Simulation summary

Ba$_{2}$Ga$_{3}$Si$_{3}$In$_{2}$ (C2)
functional: r2SCAN-L
remark: doubtful: it includes the strain energy of another functional's geometry
alloy formation enthalpy from the I4mm parent compounds BaGa$_{3}$In and BaSi$_{3}$In: 15.84 meV per atom